Ti2MnFeIr2Ga2 in P-4m2 by r2SCAN -> site moments (Ti) -0.12 μB, site moments (Mn) 3.65 μB
Ac5NpN6 in C2/m by r2SCAN -> site moments (Np) 2.28 μB
CrTe2 in P63mc by r²SCAN+rVV10 -> site moments (Cr) 2.96 μB
Ti3Nb in I4/mmm by r2SCAN -> site moments (Nb) -0.29 μB
Na3Mg2NpO6 in C2/m by r²SCAN+U -> site moments (Np) 1.85 μB
YW2Fe10 in Immm by r2SCAN -> site moments (Y) -0.30 μB, site moments (W) -0.38 μB
Y3Sc2 in C2/c by r2SCAN -> site moments (Sc) 0.52 μB
YbCr2Si2 in I4/mmm by r2SCAN -> site moments (Yb) 0.36 μB
Na2InNpCl6 in R3 by r²SCAN+U -> site moments (Np) 3.71 μB
Cs2Ni2US4 in C2/m by r2SCAN -> site moments (Ni) 0.86 μB, site moments (U) -1.93 μB
Ba2InNpS6 in P21/c by r²SCAN+rVV10 -> site moments (Np) 2.32 μB
Ca3MgZn in Pm-3m by r2SCAN -> site moments (Zn) 0.15 μB
C20H34N2NiO4P2S4 in P-1 by r²SCAN+rVV10 -> site moments (N) 0.03 μB, site moments (Ni) 1.48 μB
Li4PdIrO6 in C2 by r2SCAN -> site moments (Ir) 0.47 μB
La5Ni2Cu in I4/mcm by r2SCAN -> site moments (Ni) 0.10 μB, site moments (Cu) 0.04 μB
Ni2Rh in Cmcm by r2SCAN -> site moments (Rh) 0.92 μB
Na3Pu2HfSe6 in C2/m by r²SCAN+rVV10 -> site moments (Pu) 5.03 μB, site moments (Hf) 0.15 μB
Rb3CuF5 in P4/mbm by r2SCAN -> site moments (Cu) 0.73 μB
SrMnFeC2 in I-4m2 by r2SCAN -> site moments (Sr) 0.04 μB, site moments (Mn) 2.29 μB, site moments (Fe) -1.41 μB, site moments (C) -0.09 μB
U3TiSb5 in P6_3/mcm by r²SCAN+rVV10 -> site moments (U) 2.49 μB, site moments (Ti) 0.31 μB
YCo4As2 in P4_2/mnm by r2SCAN -> site moments (Y) -0.04 μB, site moments (Co) 1.62 μB
lacunar spinel AlV4S8 in F-43m by r2SCAN -> site moments (V) 1.15 μB
Tl2Sc2PaS6 in C2/m by r²SCAN+rVV10 -> site moments (Pa) 0.87 μB
LaCoZn2Ga in P4/mmm by r2SCAN -> site moments (La) 0.10 μB, site moments (Co) 0.78 μB
Mn5SiB2 in I4/mcm by r2SCAN -> site moments (Si) -0.16 μB, site moments (B) -0.16 μB
TiCrRhGa in F-43m by r2SCAN -> site moments (Ti) -0.09 μB, site moments (Cr) 3.36 μB, site moments (Rh) 0.35 μB, site moments (Ga) -0.05 μB
BaCeO2Cl in P4mm by r²SCAN+U -> site moments (Ce) 0.92 μB
CeTiF6 in Immm by r²SCAN+U -> site moments (Ce) 0.94 μB, site moments (Ti) 0.72 μB
ScRuPdSn in F-43m by r2SCAN -> site moments (Ru) 0.11 μB, site moments (Pd) 0.04 μB
Rb4AgZn3F12 in Im-3m by r2SCAN -> site moments (Ag) 0.48 μB, site moments (Zn) 0.03 μB
Sc3PdN in Cmcm by r2SCAN -> site moments (Pd) 0.03 μB
Sr2AlZrO6 in Fm-3m by r2SCAN -> site moments (O) 0.16 μB